Computed values

monoclinic Rb3Ce2AcS6 (space group C2/m, #12) by r²SCAN+rVV10 shifted to the HSE06 gap => refractive index extrapolated to infinite wavelength 1.97, ε_inf 3.87, 589 nm refractive index 2.02, optical anisotropy Δn in the long-wavelength limit 0.083, birefringence (λ = 589 nm) 0.095, Abbe value 26